{"compound": "a-InGaZnO4 functionalized with OH at 6.9 groups/nm²", "system": "surface Ga atom (bonded to 4 O; 4.7 Å below the adsorbate-free surface's top heavy atom) beside the adsorbed product of the step O-Sn(OMe)3* + H2O → O-Sn(OH)(OMe)2* + MeOH (earlier: Sn(OMe)4 monomer binds at O-H and loses OMe as MeOH), at a coverage of 0.86/nm²", "method": "r2SCAN+rVV10", "remark": "one small patch, and a learned potential made the glass; the surface is metastable, as it has a lower form; the product may have lower forms", "smallest bonded Ga–O distance [Å]": 1.86, "longest Ga–O bond [Å]": 1.88}
{"compound": "pristine β-Ga2O3(010)", "system": "surface Ga atom (bonded to 3 O, and to Cl of the adsorbate; 0.3 Å below the adsorbate-free surface's top heavy atom; one of 5 alike) beside reacted TaCl5 (split into Cl4Ta (on Ga and O) and Cl (on Ga)), at a coverage of 0.73/nm²", "method": "r2SCAN+rVV10", "remark": "the surface is metastable, as it has a lower form; other products may be lower", "smallest bonded Ga–O distance [Å]": 1.77, "longest Ga–O bond [Å]": 1.91, "Ga–Cl(ads) bond length [Å]": 2.26}